compound; symmetry; case; functional; density of states within about 0.4 eV of the Fermi energy [states/eV per atom]
Hf2TaS5Te; P3m1; neutral S vacancy (site 4 of 5), 36-atom cell; HSE06+D3(BJ); 0.324